Crystal; Method; Remark; Base-10 logarithm of the per-site forward rate constant in s⁻¹ at 200 °C and unit coverages; Base-10 logarithm of the per-site forward rate constant in s⁻¹ at 300 °C and unit coverages; Base-10 logarithm of the per-site forward rate constant in s⁻¹ at 400 °C and unit coverages; log10 of the reverse reaction rate per site in s⁻¹ at unit coverages and 300 °C
elementary step cyclo[C(CHC)CCHCHCH]* + O* -> cyclo[C(CHC)CCCHCH]* + OH* on the Ru(0001) surface; harmonic transition-state theory on rev-vdW-DF2; this method missed its lab check on barriers; -4.2; -1.2; 0.9; 5.5